Simulation summary

BaHOAt (No. 12)
functional: BEEF-vdW
volume: 30.7 Å3/atom

Sc2N (No. 164)
functional: DFT-PBEsol
mean density of states in a window of roughly ±0.2 eV centred on E_F: 0.956 states/eV per atom
Fermi velocity averaged over the Fermi surface: 2.443 10⁵ m/s
arithmetic mean of the Voigt and Reuss shear moduli: 31.37 GPa
E_VRH: 85.28 GPa
elastic stiffness coefficient c11: 236.1 GPa
elastic stiffness coefficient c12: 64.72 GPa

LaAsO3 (No. 160)
functional: DFT-r2SCAN
volume: 20.0 Å3/atom

γ-InSe (R3m), +4.5% shear strain between [1-100] and [0001]
functional: r2SCAN+D3(BJ)
remark: without LO-TO splitting
top zone-centre optical mode: 229 1/cm
measured: unstrained InSe (γ (3R), R3m): highest zone-centre phonon = 225 cm⁻¹ (single crystal, A1 nonpolar mode, Raman scattering)

Ag2HgGeTe4 (No. 121)
functional: DFT (LDA)
remark: without LO-TO splitting
top zone-centre optical mode: 216 1/cm

Hf3TaP4 (No. 156)
functional: TM
mean density of states in a window of roughly ±0.2 eV centred on E_F: 0.325 states/eV per atom

CdAgGaSe2S (P1)
functional: PET-OMat-S (machine-learned potential)
incompressibility: 49 GPa

IrPt2Ni (No. 47)
functional: DFT-PBEsol
net magnetization: 0.07 μB per atom

In6As2Se3S (No. 5)
functional: DFT (LDA)
mean density of states in a window of roughly ±0.4 eV centred on E_F: 0.277 states/eV per atom

NiYScSiO6 (No. 146)
functional: DFT-PBEsol
Poisson's ratio (Hill): 0.315
polycrystalline longitudinal sound velocity: 7.369 km/s
polycrystalline shear wave velocity: 3.832 km/s
Debye temperature from elastic constants: 593.9 K

Cd2Zn3S2Se3 (No. 44)
functional: MACE-MPA-0 (machine-learned potential)
remark: without LO-TO splitting
top zone-centre optical mode: 279 1/cm

wurtzite CdS (No. 186), +2% uniaxial strain parallel to [0001]
functional: r2SCAN+D3(BJ)-ATM
static dielectric constant κ: 8.8
measured: unstrained CdS (P63mc): static permittivity = 9.1